DFT results

Q: What does r2SCAN+rVV10 give for the reaction Zr(acac)3* + F* + Hacac(g) → Zr(acac)4* + HF(g) at a top Zr atom (originally bonded to 6 F) on ZrF4(-111) in the β phase (1.80 nm² cell) (remark: not checked against measurements; a state may be metastable)?
A: The ligand uptake energy (negative = exothermic) is 0.46 eV.

Q: What does harmonic transition-state theory on r2SCAN+rVV10//rev-vdW-DF2 give for the H-transfer step from adsorbed CH2CH to the W(110) surface, CH2CH* → CH2C* + H* (remark: the same calculation in rev-vdW-DF2 missed its lab check on barriers)?
A: The log10 of the forward rate coefficient in s⁻¹ at 200 °C is 5.9, the log10 of the forward rate coefficient in s⁻¹ at 300 °C is 7.2, the log10 of the forward rate coefficient in s⁻¹ at 400 °C is 8.2 and the log10 of the site-normalized backward rate constant in s⁻¹ at unit coverages, 300 °C is 3.6.

Task: estimate the DFT-HSE06 result for H interstitial close to the Si(111)/SiO2 interface (5.3 Å into the amorphous SiO2 from interface 2, bonded to 1 O at charge +1, bonded to 1 Si at charge -1) (remark: one site in one model; a metastable level; this method missed its lab check; includes rebonding).
Answer: mass-weighted displacement ΔQ between charge states 0 and -1 7.9 amu^½ Å

Task: estimate the ωB97M(2)//PBE0-D3(BJ) result for the gas-phase reaction Rh(allyl)(CO)2 + NH3 → Rh(NH2)(CO)2 + propene (remark: not checked against measurements).
Answer: ΔrH(298 K) 123.3 kJ/mol